Computed values

PET-OMat-S (machine-learned potential) gives Cu2AlInTe4 in No. 82 an arithmetic mean of the Voigt and Reuss shear moduli of 20.12 GPa, a Young's modulus E in the Hill approximation of 52.63 GPa, an elastic constant C11 of 62.19 GPa, an elastic constant C12 of 37.52 GPa, an elastic constant C13 of 37.52 GPa and an elastic constant C33 of 62.22 GPa. MACE-MPA-0+D3(BJ) (machine-learned potential) gives AgBiAsI in No. 160 an arithmetic mean of the Voigt and Reuss shear moduli of 8.49 GPa, a Young's modulus E in the Hill approximation of 23.75 GPa, an elastic constant C11 of 58.91 GPa, an elastic constant C12 of 29.73 GPa, an elastic constant C13 of 31.63 GPa and an elastic constant C33 of 47.87 GPa.